According to hybrid DFT (HSE06), LaZnAsO (space group R-3m) (remark: doubtful: it includes the strain energy of another functional's geometry) has a ΔE_f of -1.99 eV atom⁻¹. At the r²SCAN+D3(BJ)-ATM level, AsB2N (space group P-4m2, #115) shows a V/N of 9.5 Å³/atom. According to DFT (r2SCAN), CaPtAl2 (space group R3m) has an electronic density of states near the Fermi level (within about 0.2 eV) of 0.381 states/eV per atom, a ⟨v_F⟩ of 7.351 10⁵ m/s, a direction-averaged Drude plasma frequency of 5.359 eV, an unscreened plasma energy in the basal plane of 5.660 eV, a Drude ħω_p (c-axis component) of 4.698 eV and a (ρλ)_avg over directions of 13.75 10⁻¹⁶ Ω m². According to DFT (PBEsol), Ag9Li (space group P4/mmm, #123) (remark: doubtful) has an electronic density of states near the Fermi level (within about 0.2 eV) of 0.251 states/eV per atom. At the DFT (PBEsol) level, CNRb (space group Pmmn, #59) shows a bulk modulus of 15 GPa. According to r²SCAN+SOC, Au2InSb (space group R-3m, #166) (+2.4% uniaxial strain along [1-100]) has a V/N of 22.7 Å³/atom. According to DFT (r2SCAN), AsAuC2Ta4 (space group P-6m2, #187) has a resistivity ρ at 300 K of 29.9 uOhm cm. According to DFT (PBEsol), WN (space group Pm-3m) has an electron-phonon coupling strength λ of 0.495 and an electron mean free path at room temperature of 7.145 nm. According to DFT (r2SCAN), Cu4Si (space group I4/m) has a V/N of 11.6 Å³/atom. According to PET-OMAD-S (machine-learned potential), In3NaP2S2 (space group P-4m2, #115) has a ΔE_f of -0.52 eV atom⁻¹. At the hybrid DFT (HSE06) level, L12 FePt3 (+0.8% biaxial strain in the (001) plane) (remark: not the ground state) shows a net magnetization of 1.33 μB per atom. In experiments on unstrained FePt3 (disordered fcc, Fm-3m), the saturation moment per atom is 1 μB (disordered by cold working, low temperature). At the DFT (PBEsol) level, CdMg3S2Te2 (space group Pm, #6) (-1.5% biaxial strain in the (001) plane) (remark: doubtful) shows a static relative permittivity of 8.4. According to MACE-MPA-0 (machine-learned potential), Sc4As3Se (space group Cmmm) has a bulk modulus of 79 GPa. According to optB88-vdW, AlInTe4Zn (space group I-4, #82) (remark: without LO-TO splitting) has a maximum zone-center phonon frequency (no LO-TO splitting) of 309 cm^-1. According to PET-OMat-S (machine-learned potential), N6Ta2VZr3 (space group P-6m2, #187) has a V/N of 11.1 Å³/atom. At the DFT (PBEsol) level, Cl6InMgTl (space group P312, #149) shows a V/N of 28.5 Å³/atom. According to DFT (PBEsol), Ba3Mg2CdO6 (space group C2) has a V/N of 17.4 Å³/atom. At the hybrid DFT (HSE06) level, HfO6Pb2Zr (space group P1, #1) (at 1.5 GPa) shows a lowest optical-branch frequency at the BZ center (negative for an imaginary mode) of 24.88 cm^-1. According to hybrid DFT (HSE06), GaInPSb (space group I212121, #24) (remark: without LO-TO splitting) has a maximum zone-center phonon frequency (no LO-TO splitting) of 324 cm^-1. At the HISS level, Ge2Mg3PtSi3 (space group P-62m, #189) (on the lattice of Mg3PtGa3Ge2) shows an electronic density of states near the Fermi level (within about 0.2 eV) of 0.246 states/eV per atom. At the hybrid DFT (HSE06) level, AuCl2Cs3 (space group I4/mmm, #139) shows a lowest optical-branch frequency at the BZ center (negative for an imaginary mode) of 20.24 cm^-1. At the MS1 level, AuSnZnZr (space group Pmmm, #47) shows a theoretical electronic band gap of 0.00 eV. According to DFT (PBEsol), LiRhSiTi (space group F-43m, #216) has a bulk modulus of 167 GPa. At the HSEsol level, ordered Sn0.25Ge0.75 (space group R3m, #160) (+1.5% biaxial strain in the (0001) plane) shows a theoretical electronic band gap of 0.00 eV.